First-principles data

Q: What does PBEsol give for perovskite SrTiO3 with 4 Ca for Sr and 4 Zr for Ti in 8 formula units (one quasi-random cell, stress-free, space group P1, pseudocubic axes a ≤ b ≤ c, single domain at 0 K and fixed strain) (remark: the same calculation in r2SCAN+rVV10 missed its lab check; the perovskite cell's tilts and polarity may come from its cation order; the cell is polar, so this may be a frozen ferroelectric's response; omits the quantum motion that keeps real SrTiO3 non-polar)?
A: The average static permittivity ⟨εs⟩ is 66.2, the zero-frequency relative permittivity along a is 84.5, the static relative permittivity along the b axis is 57.7 and the static dielectric constant along c is 56.3.

Q: What does HSE06 give for P42/nmc tetragonal ZrO2:(Y,Cl), Y on 3.12% of cation sites, Cl on 1.56% of anion sites (cell and ions relaxed to zero stress, single Zr31YO63Cl SQS cell) (remark: the same calculation in r2SCAN+rVV10 missed its lab check; the tetragonal cell is distorted, and is tetragonal only on average; the cell is held, and may deform if free)?
A: The average low-frequency dielectric constant at constant strain is 40.8, the minimum principal static dielectric constant (clamped, constant strain) is 19.4, the intermediate principal low-frequency dielectric constant at constant strain, ionic plus electronic is 37.9 and the largest principal low-frequency dielectric constant, clamped (fixed strain) is 64.9.

Task: estimate the LDA result for Nd-substituted polar orthorhombic ZrO2 with Nd on 6.25% of cation sites and 1.56% of the O sites vacant to compensate it ((001) epitaxial film, 0% biaxial strain, alloy modeled by one Zr30Nd2O63 SQS) (remark: not checked against measurements).
Answer: average low-frequency dielectric constant at constant strain 25.4, film k value (static, out-of-plane, fixed strain) 28.0, ε∞ (mean) 5.43, static relative permittivity εr along the long axis a at constant strain 21.5, static dielectric tensor component ε22 at constant strain 26.9 and static dielectric tensor component ε33 at fixed strain, with 3 along the polar axis c 28.0

Task: estimate the PBEsol result for P21/c monoclinic Hf0.5Zr0.5O2 in which N occupies 3.12% and F occupies 3.12% of the anion sites (cell and ions relaxed to zero stress, single Hf16Zr16O60N2F2 SQS cell).
Answer: average low-frequency dielectric constant at constant strain 19.1, minimum principal static dielectric constant (clamped, constant strain) 16.1, intermediate principal low-frequency dielectric constant at constant strain, ionic plus electronic 20.0 and largest principal low-frequency dielectric constant, clamped (fixed strain) 21.2

Q: What does LDA give for Pr-doped tetragonal (P42/nmc) Hf0.5Zr0.5O2 with Pr on 12.5% of cation sites and compensating vacancies on 3.12% of O sites (cell and ions relaxed to zero stress, single Hf14Zr14Pr4O62 SQS cell) (remark: the same calculation in r2SCAN+rVV10 missed its lab check)?
A: The average low-frequency dielectric constant at constant strain is 34.1, the minimum principal static dielectric constant (clamped, constant strain) is 25.9, the intermediate principal low-frequency dielectric constant at constant strain, ionic plus electronic is 33.3 and the largest principal low-frequency dielectric constant, clamped (fixed strain) is 43.1.

Q: What does HSE06 give for monoclinic (P21/c) Hf0.5Zr0.5O2 with La on 6.25% of the cation sites and W on 3.12% of the cation sites (stress-free, one quasi-random Zr15Hf14La2WO64 cell)?
A: The average low-frequency dielectric constant at constant strain is 20.6, the minimum principal static dielectric constant (clamped, constant strain) is 16.5, the intermediate principal low-frequency dielectric constant at constant strain, ionic plus electronic is 20.9 and the largest principal low-frequency dielectric constant, clamped (fixed strain) is 24.3.